oxygen vacancy near the a-SiO$_2$/a-InGaZnO$_4$ interface (model 2), 2.3 Å into the amorphous InGaZnO4 from interface 1, total charge +2, reaction: H in the O vacancy + H on a nearby anion → the vacancy + H2 / DFT-HSE06 (remark: one path at one site in one model; an end point may not be fully relaxed; may include a change elsewhere in the stack; the path dips below its start; the reactants have a lower arrangement; not checked against measurements) / reaction energy (final less initial state): 1.13 eV
single gas-phase pair of neutral B and Br atoms, lowest-energy spin-unrestricted solution found / scalar-relativistic ωB97M-V (remark: unlike r2SCAN's) / net number of unpaired spins (0.7 Å apart): 0.00
bare alpha-Al$_2$O$_3$ (0001), I atom (in I3Si; bonded to Si, and to Al of the surface; one of 2 alike) of reacted SiI4 (split into I3Si (on Al and O) and I (on Al)), adsorbed at an areal density of 0.73/nm² / PBEsol ΔSCF on r2SCAN+rVV10 geometries (remark: not checked against measurements; other products may be lower) / core-level I 3d5/2 binding-energy shift (relative to I bonded to Si in gaseous SiI4): -0.57 eV
Ru(0001)-(2×2) with 0.25 ML of O in hcp sites, surface O atom (bonded to 3 Ru; level with the surface's top heavy atom; one of 4 alike) / r2SCAN+rVV10 / bond length O-Ru: 2.00 Å
SiFN(CH$_3$)$_2$* → N(CH$_3$)$_2$* + SiF* on Si-terminated IrSi(011) (b < a < c) / harmonic transition-state theory on RPBE//rev-vdW-DF2 / log10 of the forward rate constant in s⁻¹ (200 °C): 7.1 / log10 of the forward rate constant in s⁻¹ (300 °C): 8.3 / log10 of the forward rate constant in s⁻¹ (400 °C): 9.1 / log10 of the backward rate constant in s⁻¹ (300 °C, per site at unit coverages): 9.6
acetic acid adsorbed on chlorinated rutile TiO2(110), with 2.6 terminal Cl and 2.6 bridging Cl per nm², coverage 0.87 per nm², intact / ωB97M-V//r2SCAN+rVV10 (remark: not checked against measurements; depends on the slab's thickness) / adsorption energy (negative if bound): -1.77 eV
iron (Fe) (Im-3m, no. 229), cleavage through a sheet of Cu on Fe sites in the (110) plane, 4.55 Cu atoms/nm² (1 per 4 primitive surface cells), charge-neutral supercell, cleaved between atomic layers 1.97 Å apart / DFT-PBEsol (remark: not checked against measurements) / change in the rigid work of separation per Cu atom (from the pure crystal's): -0.68 eV / peak traction (in rigid separation): 36.6 GPa / relative change in the peak traction (from the pure crystal's): -9.5 %
clean TiN(100), reaction acetone → C3H5O* + H* (by C-H scission, with the H going to the surface's N), supercell area of 1.16 nm² / rev-vdW-DF2//r2SCAN+rVV10 (remark: r2SCAN+rVV10 missed its lab check on barriers; its electronic state is in doubt) / activation barrier (from the adsorbed state): 0.95 eV / transition-state energy (relative to the separated reactants): -0.01 eV
perovskite SrTiO$_3$ supercell of 4 formula units with 1 Sr replaced by La and another 1 by Na, most stable configuration found, fully relaxed, P1 symmetry, pseudocubic a ≤ b ≤ c / DFT-PBEsol (remark: the same calculation in PBEsol on the r2SCAN+rVV10 structure missed its lab check) / optical permittivity along a: 6.26 / optical permittivity along b: 6.30 / optical permittivity along c: 6.25
gas-phase reaction InHCl2 → InCl2 + H / PBE0-D3(BJ) / In-H distance to the leaving ligand in the reactant: 1.695 Å / total Wiberg-Mayer bond order to the leaving ligand: 0.89 / relaxed force constant of the bond that breaks: 211 N/m / Bader charge on the leaving ligand in the reactant: -0.27 e / electronic dissociation energy to unrelaxed fragments: 283 kJ/mol
gaseous Sn(OH)(Me-amd), name: (N,N'-dimethylacetamidinato)(hydroxo)tin / ωB97M-V//ωB97X-D3(BJ) / change in the cation's energy on relaxing from the neutral's geometry: -0.46 eV
monoclinic hafnium oxide (#14), technetium replacing hafnium, spin magnetic moments of 0 and 1 μB in charge states +3 and +2, respectively / HISS (remark: the host also self-traps holes; such barriers missed their lab check, and real ones can be far lower) / classical capture barrier from the configuration-coordinate curves (hole capture at charge +2): 0.05 eV / Marcus capture barrier (hole capture at charge +2): 0.06 eV